Relaxed structures from a DFT study of As on N's site at the threading screw (c-type) dislocation in AlN (P63mc)

They can include metastable forms and reference structures, such as a clean host or a free molecule. Learned potentials proposed many of the starting structures, and made any amorphous part.

The defect in the dipole's cell (Al336AsN335, charge -1, net moment 1 μB), relaxed in r2SCAN:
672
Lattice="17.0646 -18.8737 2.4891 20.2065 18.8737 -2.4891 0 0 9.9566" pbc="T T T"
N 26.638 11.698 -1.447
N 17.379 11.665 -1.34
N 23.542 11.714 -1.261
N 15.855 14.314 -1.35
N 20.451 11.702 -1.224
N 18.906 14.41 -1.136
N 22.001 14.414 -1.083
Al 14.234 9.866 -1.002
Al 26.663 9.89 -0.908
N 20.446 17.117 -0.852
Al 15.798 7.212 -0.81
Al 25.09 7.225 -0.772
Al 17.349 9.88 -0.765
Al 15.802 12.533 -0.832
Al 20.443 9.9 -0.664
Al 23.547 9.909 -0.711
Al 25.113 12.587 -0.704
Al 18.892 7.193 -0.64
Al 21.989 7.211 -0.623
Al 18.892 12.593 -0.644
Al 21.998 12.597 -0.6
Al 17.331 15.285 -0.565
Al 17.343 4.501 -0.538
Al 23.544 4.539 -0.505
Al 20.443 4.505 -0.445
Al 20.444 15.288 -0.432
Al 18.904 1.81 -0.201
Al 22.008 1.813 -0.18
Al 25.068 1.916 -0.223
N 4.915 4.507 -0.124
Al 1.799 0.888 0.041
Al 17.325 -0.879 0.122
Al 20.448 -0.879 0.133
Al 4.894 0.884 0.063
Al 32.795 0.906 0.068
Al 35.961 0.885 0.053
N 32.816 4.501 0.1
N 7.978 4.609 0.095
Al 14.13 -0.921 0.21
Al 23.576 -0.877 0.221
Al 7.935 0.925 0.237
N 9.332 2.071 0.166
N 28.141 -2.162 0.405
N 9.594 7.194 0.42
Al 15.776 -3.576 0.505
Al 6.449 3.592 0.47
Al 25.076 -3.638 0.646
Al 26.668 -1.162 0.635
N 29.662 4.435 0.582
N 11.156 4.494 0.598
N 11.151 9.87 0.581
N 29.809 -4.576 0.74
Al 11.059 1.494 0.672
Al 31.281 3.495 0.734
Al 12.671 -3.527 0.82
Al 7.973 6.34 0.817
N 12.705 7.189 0.779
N 28.173 7.187 0.816
Al 9.443 3.764 0.883
N 14.258 9.873 0.899
Al 26.606 -6.363 0.966
N 7.976 -4.478 1.032
Al 29.751 -1.388 1.02
N 12.87 1.954 1.047
N 26.626 9.884 0.992
Al 28.143 -3.82 1.117
N 31.504 -1.976 1.056
N 14.277 4.545 1.113
N 26.571 4.483 1.084
N 15.812 7.198 1.091
N 25.056 7.204 1.123
N 17.358 9.889 1.135
N 15.813 12.573 1.065
Al 11.131 -6.28 1.157
N 9.561 -1.735 1.202
Al 29.76 6.244 1.184
Al 11.113 6.292 1.183
N 20.44 9.902 1.237
N 23.528 9.91 1.188
N 25.087 12.604 1.198
Al 9.568 -8.984 1.278
Al 29.754 -6.35 1.321
N 4.897 -4.465 1.317
N 18.892 7.182 1.26
N 21.977 7.195 1.278
Al 12.671 8.982 1.343
N 18.9 12.61 1.256
N 21.99 12.612 1.3
N 17.352 15.317 1.331
N 17.339 4.469 1.362
N 23.515 4.484 1.398
Al 28.216 8.971 1.418
Al 8.013 -6.296 1.523
Al 9.564 -3.617 1.491
N 6.428 -1.769 1.504
N 34.402 -1.737 1.545
Al 28.117 3.545 1.544
N 20.428 4.476 1.456
Al 14.233 11.664 1.493
N 20.448 15.312 1.466
Al 31.339 -3.702 1.62
N 3.346 -1.762 1.632
N 15.765 1.744 1.599
Al 12.7 3.671 1.57
Al 14.233 6.334 1.592
Al 26.643 6.294 1.584
Al 15.788 8.994 1.633
Al 26.649 11.653 1.634
N 24.961 1.748 1.676
N 18.869 1.766 1.7
N 21.95 1.766 1.722
Al 25.096 8.993 1.69
Al 17.343 11.68 1.741
Al 15.786 14.365 1.719
Al 17.332 6.292 1.826
Al 18.891 8.988 1.8
Al 21.993 8.999 1.823
Al 23.548 11.694 1.817
Al 6.464 -3.606 1.89
N 1.798 0.931 1.941
N 35.952 0.941 1.947
N 27.851 1.71 1.88
Al 15.769 3.602 1.933
Al 20.438 6.297 1.921
Al 23.543 6.306 1.857
Al 20.441 11.695 1.852
Al 18.881 14.392 1.94
Al 3.351 -3.593 2.042
N 17.31 -0.931 2.017
N 20.434 -0.926 2.035
N 4.899 0.933 1.968
N 32.739 1.019 2.005
Al 25.083 3.604 1.99
Al 21.995 14.388 1.994
N 14.102 -0.977 2.131
N 23.554 -0.943 2.129
Al 32.794 -0.892 2.144
N 7.94 0.94 2.101
Al 18.878 3.601 2.099
Al 21.983 3.604 2.116
Al 7.884 -0.888 2.205
Al 10.678 -0.731 2.188
Al 29.268 0.562 2.211
Al 14.134 0.943 2.202
Al 20.434 17.078 2.225
N 15.748 -14.363 2.35
N 18.871 -14.37 2.293
N 18.878 -3.609 2.293
N 21.991 -3.617 2.345
Al 1.791 -0.902 2.33
Al 4.888 -0.908 2.306
Al 35.946 -0.897 2.304
N 15.759 -3.615 2.401
Al 17.312 0.909 2.362
Al 20.414 0.912 2.415
N 10.964 0.986 2.425
N 6.469 3.62 2.375
N 17.318 -11.681 2.481
N 20.427 -11.678 2.475
N 18.877 -8.985 2.519
N 17.323 -6.294 2.5
N 20.433 -6.294 2.471
N 25.089 -3.666 2.549
N 26.639 -1.079 2.455
Al 26.376 0.782 2.46
Al 23.468 0.91 2.455
N 14.201 -11.67 2.636
N 23.522 -11.652 2.613
N 15.769 -8.994 2.611
N 21.98 -8.983 2.574
N 23.54 -6.318 2.596
Al 3.349 1.784 2.639
N 14.212 -6.333 2.682
N 12.643 -3.679 2.725
Al 15.748 -1.767 2.745
Al 18.876 -1.78 2.702
Al 34.386 1.793 2.662
N 9.548 3.689 2.742
N 31.292 3.696 2.657
N 8.019 6.319 2.717
Al 17.312 -15.289 2.815
Al 20.416 -15.294 2.825
N 25.097 -9.007 2.772
Al 21.985 -1.787 2.756
Al 6.43 1.783 2.757
Al 14.203 -15.287 2.936
N 11.071 -11.678 2.932
N 12.642 -8.984 2.85
N 26.646 -6.349 2.866
N 29.747 -1.185 2.91
Al 18.872 -12.596 3.006
Al 17.332 -4.477 2.985
Al 20.43 -4.478 2.958
N 28.191 -3.739 2.999
Al 25.055 -1.851 2.981
Al 9.489 1.842 3.038
Al 4.904 4.484 2.952
Al 15.77 -12.591 3.082
Al 21.966 -12.591 3.075
Al 17.332 -9.896 3.127
Al 20.423 -9.89 3.112
Al 18.881 -7.183 3.084
Al 21.969 -7.187 3.138
N 11.084 -6.296 3.058
Al 23.517 -4.508 3.09
Al 32.886 4.547 3.137
N 11.153 6.269 3.084
N 29.742 6.349 3.079
Al 23.509 -9.88 3.247
N 9.529 -8.984 3.176
Al 15.792 -7.202 3.186
N 29.781 -6.329 3.22
Al 14.246 -4.536 3.176
Al 7.972 4.516 3.227
N 12.702 8.962 3.243
Al 12.659 -12.589 3.298
Al 14.226 -9.888 3.288
Al 25.064 -7.215 3.338
Al 12.733 -1.958 3.317
Al 31.354 1.975 3.256
N 28.186 9.008 3.32
N 7.953 -6.324 3.423
Al 26.592 -4.557 3.409
N 9.423 -3.721 3.361
Al 28.201 -1.918 3.43
N 28.08 3.838 3.419
N 14.26 11.661 3.391
Al 26.627 -9.892 3.507
Al 12.678 -7.199 3.455
N 31.334 -3.608 3.511
N 12.668 3.515 3.468
N 14.245 6.265 3.486
N 26.584 6.373 3.479
Al 9.56 7.183 3.492
N 15.805 8.969 3.53
N 26.63 11.684 3.535
Al 11.116 -9.9 3.575
Al 28.184 -7.212 3.641
Al 29.745 4.565 3.635
N 25.067 9.02 3.589
N 17.366 11.673 3.638
N 15.838 14.36 3.607
Al 11.101 -4.51 3.65
Al 11.07 4.487 3.695
N 17.343 6.265 3.725
N 18.9 8.976 3.698
N 21.986 8.997 3.723
Al 11.117 9.875 3.661
N 23.54 11.714 3.717
Al 9.563 -7.209 3.805
Al 29.739 -4.543 3.826
N 6.426 -3.572 3.799
N 10.967 -1.38 3.79
N 29.68 1.354 3.761
N 15.784 3.559 3.823
N 20.436 6.277 3.82
N 23.519 6.295 3.756
N 20.45 11.699 3.753
N 18.907 14.401 3.842
N 3.336 -3.566 3.942
N 25.052 3.586 3.875
Al 12.658 7.181 3.869
Al 28.209 7.21 3.889
N 22.003 14.414 3.896
N 32.813 -0.822 4.05
Al 27.96 2.055 4.029
N 18.881 3.573 3.996
N 21.972 3.577 4.015
Al 14.224 9.873 3.977
Al 7.964 -4.593 4.146
N 7.906 -0.869 4.052
N 14.126 0.864 4.118
Al 26.656 9.885 4.073
Al 15.789 12.563 4.134
N 20.459 17.111 4.126
Al 9.288 -2.056 4.192
Al 31.153 -1.782 4.163
N 1.792 -0.873 4.229
N 4.88 -0.874 4.206
N 35.954 -0.865 4.2
Al 14.195 4.482 4.166
Al 26.593 4.631 4.183
Al 15.773 7.185 4.168
Al 25.08 7.24 4.208
Al 17.337 9.88 4.211
N 26.491 0.823 4.31
N 17.309 0.876 4.254
N 20.42 0.882 4.315
Al 12.462 1.763 4.279
Al 18.881 7.19 4.336
Al 20.439 9.896 4.314
Al 23.543 9.912 4.267
Al 18.89 12.587 4.334
Al 25.112 12.589 4.275
Al 4.896 -4.498 4.395
N 23.494 0.88 4.351
Al 17.312 4.493 4.437
Al 21.985 7.207 4.355
Al 21.997 12.597 4.379
Al 17.337 15.274 4.415
N 3.388 1.814 4.539
Al 20.429 4.504 4.531
Al 23.534 4.521 4.469
Al 20.447 15.284 4.545
Al 6.428 -1.808 4.638
N 15.814 -1.821 4.641
N 18.902 -1.808 4.602
Al 34.352 -1.787 4.592
Al 15.709 1.801 4.619
N 34.485 1.857 4.551
N 17.314 -15.25 4.714
N 20.426 -15.259 4.726
Al 3.34 -1.803 4.716
N 22.011 -1.811 4.656
N 6.522 1.808 4.659
N 14.201 -15.229 4.829
Al 18.859 1.811 4.773
Al 21.965 1.823 4.822
Al 25.048 1.846 4.77
N 18.879 -12.572 4.906
N 17.341 -4.501 4.884
N 20.449 -4.496 4.86
N 25.124 -1.839 4.866
N 9.706 1.85 4.896
N 4.943 4.499 4.855
N 15.767 -12.56 4.981
N 21.985 -12.571 4.976
N 17.334 -9.887 5.026
N 20.437 -9.882 5.013
N 18.89 -7.19 4.985
N 21.995 -7.191 5.038
N 23.56 -4.511 4.992
Al 1.823 0.89 5.018
Al 36.006 0.9 5.014
N 32.941 4.675 5.03
Al 17.308 -17.082 5.114
N 23.54 -9.88 5.146
N 15.795 -7.217 5.084
N 14.274 -4.605 5.071
Al 17.354 -0.88 5.091
Al 20.449 -0.879 5.112
Al 4.935 0.881 5.052
Al 32.987 0.949 5.135
N 31.627 2.161 5.106
N 8.059 4.509 5.117
N 12.657 -12.516 5.185
N 14.216 -9.861 5.185
N 25.104 -7.211 5.235
N 12.916 -2.068 5.151
Al 14.31 -0.925 5.236
Al 23.549 -0.871 5.206
Al 8.13 0.919 5.165
N 26.663 -4.527 5.298
Al 15.769 -14.385 5.432
Al 18.871 -14.392 5.371
N 26.661 -9.899 5.405
N 12.654 -7.189 5.356
Al 18.895 -3.574 5.373
Al 21.994 -3.575 5.427
N 28.327 -1.794 5.353
Al 26.669 -0.86 5.4
N 9.608 7.186 5.389
N 11.096 -9.86 5.472
N 28.22 -7.216 5.539
Al 15.799 -3.592 5.467
Al 6.476 3.575 5.465
N 29.765 4.608 5.516
Al 17.332 -11.691 5.559
Al 20.424 -11.688 5.553
Al 18.885 -8.983 5.597
Al 17.345 -6.282 5.574
Al 20.437 -6.275 5.551
N 11.091 -4.491 5.551
Al 25.087 -3.586 5.649
Al 11.183 -1.502 5.646
Al 29.88 1.567 5.567
N 11.178 4.492 5.589
N 11.15 9.871 5.559
Al 14.233 -11.666 5.707
Al 23.51 -11.676 5.702
Al 15.798 -8.996 5.69
Al 21.975 -8.98 5.656
N 9.537 -7.186 5.706
Al 23.534 -6.286 5.679
N 29.786 -4.53 5.716
Al 14.271 -6.342 5.773
Al 9.579 3.518 5.806
Al 31.447 3.868 5.782
Al 8.015 6.286 5.787
N 12.701 7.18 5.765
N 28.175 7.237 5.795
Al 12.68 -8.984 5.926
Al 25.077 -8.996 5.852
Al 26.632 -6.305 5.943
Al 12.802 -3.767 5.855
N 28.125 2.077 5.91
N 14.254 9.871 5.874
Al 11.123 -11.66 6.003
Al 28.191 -3.579 6.018
N 9.373 -1.955 6.005
N 14.265 4.478 6.048
N 26.539 4.622 6.045
N 26.633 9.921 5.973
N 15.827 12.548 6.032
Al 11.128 -6.296 6.12
N 7.963 -4.542 6.05
N 31.345 -1.811 6.117
N 15.804 7.181 6.062
N 25.05 7.251 6.104
N 17.358 9.876 6.109
N 12.686 1.732 6.213
Al 11.111 6.274 6.173
Al 29.785 6.35 6.19
N 18.892 7.181 6.236
N 20.439 9.904 6.214
N 23.526 9.927 6.166
N 18.904 12.603 6.235
N 25.096 12.62 6.174
Al 9.569 -8.985 6.251
Al 29.735 -6.308 6.304
N 4.896 -4.461 6.295
N 17.341 4.473 6.34
N 21.973 7.206 6.253
Al 12.671 8.976 6.32
N 21.994 12.617 6.278
N 17.364 15.301 6.322
Al 28.185 3.805 6.447
N 20.436 4.479 6.433
N 23.514 4.509 6.365
Al 28.219 9.012 6.403
N 20.457 15.31 6.444
Al 8.007 -6.335 6.524
Al 9.541 -3.678 6.52
Al 31.31 -3.637 6.532
N 34.427 -1.774 6.494
N 6.474 -1.742 6.535
N 15.82 1.773 6.522
Al 12.68 3.612 6.503
Al 14.227 6.293 6.545
Al 14.233 11.663 6.46
N 3.362 -1.76 6.618
Al 26.636 6.372 6.602
Al 15.784 8.983 6.604
Al 26.669 11.697 6.614
Al 29.867 -0.95 6.736
N 18.9 1.772 6.673
N 22.01 1.783 6.718
N 25.131 1.836 6.654
Al 25.096 9.029 6.675
Al 17.351 11.663 6.717
Al 15.817 14.309 6.706
Al 17.332 6.294 6.803
Al 23.542 6.327 6.83
Al 18.893 8.985 6.777
Al 21.994 9.007 6.801
Al 20.447 11.695 6.831
Al 23.555 11.707 6.796
Al 6.47 -3.601 6.869
N 1.836 0.93 6.918
N 4.948 0.934 6.947
N 36.03 0.939 6.917
Al 15.777 3.607 6.91
Al 20.441 6.3 6.898
Al 18.896 14.384 6.92
N 17.349 -17.048 7.01
Al 3.355 -3.592 7.025
N 17.355 -0.928 6.996
N 20.461 -0.918 7.013
N 33.061 0.924 6.982
Al 25.109 3.686 6.952
Al 22.006 14.391 6.973
Al 8.104 -0.945 7.149
N 14.305 -0.943 7.102
N 23.578 -0.903 7.099
Al 32.89 -0.899 7.122
N 8.153 0.978 7.085
Al 26.905 1.218 7.085
Al 18.889 3.605 7.073
Al 22 3.62 7.102
Al 11.582 0.705 7.19
N 30.138 0.815 7.192
Al 14.37 0.883 7.216
Al 20.453 17.078 7.202
N 18.89 -14.368 7.271
N 15.782 -14.347 7.332
N 18.895 -3.605 7.273
N 22.008 -3.598 7.326
Al 1.806 -0.903 7.308
Al 4.925 -0.907 7.29
Al 35.964 -0.9 7.27
N 26.723 -0.789 7.332
Al 17.36 0.913 7.337
N 15.783 -3.616 7.373
N 11.27 -1.011 7.415
Al 20.46 0.919 7.39
Al 23.605 0.951 7.401
N 6.493 3.616 7.36
N 17.335 -11.672 7.459
N 20.443 -11.679 7.454
N 18.888 -8.983 7.498
N 17.337 -6.292 7.475
N 20.444 -6.289 7.451
N 25.123 -3.582 7.539
N 23.548 -11.68 7.598
N 14.239 -11.614 7.607
N 15.786 -8.975 7.59
N 21.994 -8.984 7.555
N 23.555 -6.293 7.577
Al 3.381 1.784 7.615
N 31.342 3.736 7.627
N 25.103 -9.005 7.748
N 14.231 -6.314 7.674
N 12.699 -3.694 7.715
Al 18.908 -1.775 7.684
Al 22.02 -1.762 7.735
Al 6.505 1.766 7.693
Al 34.513 1.796 7.684
Al 31.553 1.88 7.689
N 9.608 3.673 7.71
N 8.033 6.328 7.679
Al 17.333 -15.285 7.796
Al 20.436 -15.294 7.803
N 12.654 -8.959 7.827
N 26.654 -6.333 7.835
Al 15.82 -1.782 7.766
Al 14.23 -15.256 7.902
N 11.1 -11.62 7.91
Al 20.447 -4.472 7.936
N 28.205 -3.661 7.904
Al 25.152 -1.709 7.888
Al 4.916 4.476 7.934
Al 18.884 -12.593 7.985
N 11.089 -6.266 8.023
Al 17.349 -4.478 7.96
Al 12.76 -1.852 8.029
Al 15.785 -12.574 8.054
Al 21.98 -12.598 8.057
Al 17.341 -9.888 8.106
Al 20.433 -9.889 8.091
Al 18.892 -7.181 8.062
Al 21.984 -7.18 8.114
Al 23.547 -4.468 8.061
N 11.158 6.289 8.074
N 29.757 6.335 8.087
Al 23.524 -9.893 8.223
N 9.535 -8.95 8.154
Al 15.806 -7.19 8.173
N 29.77 -6.315 8.201
Al 14.277 -4.517 8.203
Al 8.002 4.528 8.156
Al 32.902 4.537 8.165
N 12.708 8.969 8.22
Al 12.716 -12.49 8.288
Al 14.245 -9.853 8.268
Al 25.074 -7.208 8.309
Al 26.622 -4.531 8.345
Al 9.521 1.95 8.291
N 28.123 3.808 8.25
N 28.187 9.003 8.301
Al 12.685 -7.177 8.428
N 7.992 -6.259 8.42
N 31.392 -3.703 8.423
N 9.574 -3.521 8.418
N 12.822 3.716 8.372
N 14.287 6.319 8.446
N 14.278 11.642 8.361
Al 26.63 -9.9 8.482
Al 28.132 -1.913 8.515
N 26.592 6.347 8.492
Al 9.562 7.184 8.475
N 15.821 8.98 8.505
Al 11.127 -9.856 8.557
Al 28.182 -7.209 8.62
Al 11.172 -4.492 8.65
N 29.845 -1.247 8.613
Al 29.732 4.492 8.615
N 25.072 9.019 8.571
Al 11.118 9.863 8.639
Al 11.143 4.502 8.656
N 17.357 6.272 8.706
N 23.516 6.305 8.728
N 18.908 8.975 8.677
N 21.988 9 8.701
Al 9.58 -7.179 8.798
Al 29.748 -4.519 8.786
N 6.455 -3.555 8.76
N 11.286 1.364 8.782
N 15.816 3.571 8.82
N 25.045 3.625 8.845
N 20.443 6.278 8.798
Al 12.676 7.192 8.835
N 3.352 -3.563 8.923
Al 28.217 7.192 8.873
N 32.911 -0.869 8.998
N 18.902 3.572 8.973
N 21.988 3.582 9
Al 8.042 -4.482 9.107
N 8.114 -0.863 9.064
N 14.349 0.864 9.062
Al 26.694 4.523 9.133
Al 31.462 -1.994 9.171
Al 9.776 -1.764 9.218
N 1.81 -0.874 9.207
N 4.931 -0.872 9.182
N 35.977 -0.869 9.172
Al 29.796 0.629 9.155
N 17.371 0.877 9.235
Al 12.962 2.047 9.194
Al 14.277 4.587 9.166
N 20.457 0.88 9.286
N 23.577 0.884 9.296
Al 4.923 -4.483 9.371
As 27.324 1.013 9.525
N 3.355 1.814 9.513
Al 6.53 -1.799 9.557
N 18.887 -1.804 9.585
N 22.02 -1.8 9.637
Al 34.405 -1.795 9.597
N 6.44 1.824 9.588
N 31.255 1.808 9.579
N 34.399 1.818 9.584
N 17.332 -15.25 9.697
N 20.441 -15.259 9.703
Al 3.371 -1.799 9.687
N 15.743 -1.805 9.667
Al 15.818 1.807 9.66
N 14.222 -15.236 9.81
N 20.441 -4.491 9.837
N 25.131 -1.861 9.807
N 18.882 -12.57 9.884
N 17.319 -4.491 9.862
N 12.563 -1.853 9.885
N 15.772 -12.553 9.956
N 21.989 -12.577 9.956
N 17.328 -9.876 10.006
N 20.433 -9.883 9.991
N 18.881 -7.184 9.964
N 21.986 -7.194 10.013
N 23.545 -4.522 9.96
Al 17.351 -17.084 10.097
N 23.534 -9.887 10.119
N 15.772 -7.186 10.07
N 14.198 -4.507 10.093
N 12.674 -12.521 10.189
N 14.215 -9.855 10.168
N 25.085 -7.238 10.208
N 26.631 -4.62 10.248
Al 18.882 -14.389 10.349
N 12.641 -7.179 10.326
Al 18.884 -3.572 10.35
Al 15.781 -14.377 10.404
N 26.659 -9.902 10.383
Al 21.99 -3.575 10.4
Al 17.333 -11.685 10.537
Al 20.427 -11.689 10.531
N 11.096 -9.859 10.455
N 28.218 -7.232 10.522
Al 20.431 -6.273 10.527
N 11.071 -4.492 10.543
Al 18.881 -8.98 10.575
Al 21.972 -8.983 10.63
Al 17.334 -6.273 10.557
Al 14.243 -11.661 10.696
Al 23.515 -11.681 10.671
Al 15.789 -8.978 10.671
N 9.54 -7.179 10.695
Al 14.232 -6.288 10.747
Al 23.524 -6.299 10.652
Al 25.068 -9.012 10.828
Al 12.678 -8.974 10.907
Al 11.127 -11.665 10.993
N 17.312 -17.057 11.997
